Relaxed structures from a DFT study of the reaction SiH3Cl(g) → SiH2Cl* + H* (dissociative adsorption) at facing atoms of two dimer rows (bare Si and bare Si) on clean Si(001)-2×1

They can include metastable forms, forms that only their symmetry keeps from distorting, and reference structures, such as a clean host or a free molecule. Many lattices were held, and may come from another functional. Learned potentials proposed many of the starting structures, and made any amorphous part.

A slab (1 Cl, 35 H and 113 Si atoms), relaxed in r2SCAN+rVV10 with the first 64 atoms held:
149
Lattice="15.3748 0 0 0 15.3748 0 0 0 25" pbc="T T F"
H 1.922 0.789 6
H 5.766 0.789 6
H 9.609 0.789 6
H 13.453 0.789 6
H 1.922 3.055 6
H 5.766 3.055 6
H 9.609 3.055 6
H 13.453 3.055 6
H 1.922 4.633 6
H 5.766 4.633 6
H 9.609 4.633 6
H 13.453 4.633 6
H 1.922 6.899 6
H 5.766 6.899 6
H 9.609 6.899 6
H 13.453 6.899 6
H 1.922 8.476 6
H 5.766 8.476 6
H 9.609 8.476 6
H 13.453 8.476 6
H 1.922 10.742 6
H 5.766 10.742 6
H 9.609 10.742 6
H 13.453 10.742 6
H 1.922 12.32 6
H 5.766 12.32 6
H 9.609 12.32 6
H 13.453 12.32 6
H 1.922 14.586 6
H 5.766 14.586 6
H 9.609 14.586 6
H 13.453 14.586 6
Si 1.922 1.922 6.968
Si 5.766 1.922 6.968
Si 9.609 1.922 6.968
Si 13.453 1.922 6.968
Si 1.922 5.766 6.968
Si 5.766 5.766 6.968
Si 9.609 5.766 6.968
Si 13.453 5.766 6.968
Si 1.922 9.609 6.968
Si 5.766 9.609 6.968
Si 9.609 9.609 6.968
Si 13.453 9.609 6.968
Si 1.922 13.453 6.968
Si 5.766 13.453 6.968
Si 9.609 13.453 6.968
Si 13.453 13.453 6.968
Si 0 1.922 8.327
Si 3.844 1.922 8.327
Si 7.687 1.922 8.327
Si 11.531 1.922 8.327
Si 0 5.766 8.327
Si 3.844 5.766 8.327
Si 7.687 5.766 8.327
Si 11.531 5.766 8.327
Si 0 9.609 8.327
Si 3.844 9.609 8.327
Si 7.687 9.609 8.327
Si 11.531 9.609 8.327
Si 0 13.453 8.327
Si 3.844 13.453 8.327
Si 7.687 13.453 8.327
Si 11.531 13.453 8.327
Si 3.881 0 9.694
Si 7.652 0.001 9.693
Si 11.573 0 9.675
Si 15.331 0 9.673
Si 3.889 3.843 9.671
Si 7.648 3.844 9.672
Si 11.575 3.841 9.687
Si 15.342 3.844 9.692
Si 3.878 7.688 9.691
Si 7.652 7.688 9.691
Si 11.577 7.689 9.671
Si 15.33 7.687 9.672
Si 3.888 11.531 9.673
Si 7.644 11.53 9.675
Si 11.563 11.53 9.695
Si 15.334 11.532 9.691
Si 1.905 0.003 10.939
Si 9.624 -0.001 10.943
Si 1.942 3.847 10.938
Si 9.603 3.835 10.929
Si 1.903 7.69 10.937
Si 9.629 7.69 10.933
Si 1.935 11.536 10.932
Si 9.59 11.524 10.948
Si 13.452 0 11.124
Si 5.767 3.842 11.12
Si 13.453 7.687 11.123
Si 5.766 11.53 11.126
Si 5.767 0 11.157
Si 13.456 3.844 11.154
Si 5.764 7.69 11.15
Si 13.449 11.528 11.157
Si 9.627 5.758 12.236
Si 1.927 1.926 12.265
Si 9.609 1.923 12.269
Si 1.924 5.769 12.265
Si 1.916 9.616 12.255
Si 9.602 9.602 12.276
Si 1.921 13.454 12.262
Si 9.606 13.451 12.268
Si 5.768 1.937 12.548
Si 13.455 1.91 12.546
Si 5.768 5.754 12.536
Si 13.453 5.779 12.546
Si 5.763 9.62 12.549
Si 5.766 13.439 12.549
Si 13.449 13.465 12.546
Si 13.443 9.593 12.55
Si 7.822 5.657 13.735
Si 0.109 1.816 13.797
Si 11.428 1.812 13.8
Si 3.742 2.039 13.801
Si 7.792 2.04 13.805
Si 3.743 5.66 13.795
Si 0.107 5.879 13.8
Si 11.422 5.888 13.791
Si 0.102 9.498 13.794
Si 11.417 9.479 13.809
Si 3.728 9.725 13.783
Si 7.791 9.707 13.802
Si 3.736 13.342 13.795
Si 7.791 13.339 13.805
Si 0.104 13.564 13.794
Si 11.421 13.558 13.798
Si 2.866 0.003 14.529
Si 8.665 0.002 14.534
Si 0.986 3.848 14.532
Si 10.557 3.853 14.517
Si 2.864 7.694 14.527
Si 0.977 11.531 14.526
Si 10.549 11.518 14.525
Si 8.625 7.674 14.624
Si 0.643 0.001 15.248
Si 8.329 3.873 15.234
Si 10.887 15.373 15.249
Si 3.214 3.852 15.26
Si 0.641 7.691 15.257
Si 10.914 7.674 15.301
Si 3.203 11.529 15.252
Si 8.33 11.522 15.251
H 5.9 6.106 16.168
H 7.88 7.533 16.376
Si 6.549 7.121 17.016
Cl 5.414 8.813 17.059
H 6.854 6.66 18.383
